DFT results

PET-OMat-S (machine-learned potential) run on Co3AlNi2 (P3m1) finished: bulk modulus = 168 GPa
DFT-PBEsol run on Cu₂InAuSn₂ (P-4m2) finished: bulk modulus = 87 GPa
DFT-PBEsol run on BiCuOTe (P4/nmm) finished: bulk modulus = 78 GPa
PET-MAD-S 1.6 (machine-learned potential) run on W₂CSi (Pmm2) finished: bulk modulus = 266 GPa